Calculated properties

formula & space group & method & result \\
\hline
L12 MgAg₃ & - & r²SCAN & phonon-limited resistivity at 300 K along the best direction 3.02 μΩ cm \\
SrCa₂Zn₂ & No. 65 & PBEsol & phonon-limited resistivity at 300 K along the best direction 16.12 μΩ cm; ratio of the highest to the lowest resistivity by direction 2.84; phonon-limited resistivity at 77 K by Ziman's formula 4.78 μΩ cm; rise of the phonon-limited resistivity with temperature at 300 K 0.347 % per K; Drude lifetime of the electrons at 300 K 12.8 fs; plasma energy in PBEsol 3.99 eV \\
Nb₂CH & No. 156 & r²SCAN & phonon-limited resistivity at 300 K along the best direction 10.83 μΩ cm \\
Li₃Cd & No. 139 & r²SCAN & phonon-limited resistivity at 300 K along the best direction 11.54 μΩ cm \\
TaFePt₆ & No. 123 & PBEsol & phonon-limited resistivity at 300 K along the best direction 19.06 μΩ cm; mean spin polarisation of a current that phonons alone scatter 31 %; size of the mean spin polarisation of a current that phonons alone scatter 31 %; largest spin polarisation along any direction of a current that phonons alone scatter 47 % \\
Hf3ZrN4 & Pm-3m & PBEsol & phonon-limited resistivity at 300 K along the best direction 10.81 μΩ cm; ratio of the highest to the lowest resistivity by direction 1.00; phonon-limited resistivity at 77 K by Ziman's formula 1.22 μΩ cm; rise of the phonon-limited resistivity with temperature at 300 K 0.423 % per K; Drude lifetime of the electrons at 300 K 5.4 fs; plasma energy in PBEsol 9.14 eV \\
Sc₅GeSe₅ & No. 12 & r²SCAN & phonon-limited resistivity at 300 K along the best direction 25.44 μΩ cm \\
Tb₂NiIr & No. 11 & r²SCAN & phonon-limited resistivity at 300 K along the best direction 22.61 μΩ cm \\